First-principles data

[r2SCAN+D3(BJ)] C26H26Br2N2O3 in P-1, triclinic (remark: doubtful: it includes the strain energy of another functional's geometry): formation energy = -0.10 eV per atom
[MACE-MPA-0 (machine-learned potential)] MgPb2S3 in I4/mmm, tetragonal: elastic constant C44 = 2.71 GPa, Poisson's ratio (Hill average) = 0.332
[r²SCAN] C5FeSe5 in C2/c, +1% biaxial strain in the (100) plane: electron effective mass = 2.86 electron masses
[r²SCAN] CoAg2Sr2O2Se2 in I4/mmm, tetragonal: magnetic moment = 0.31 μB per atom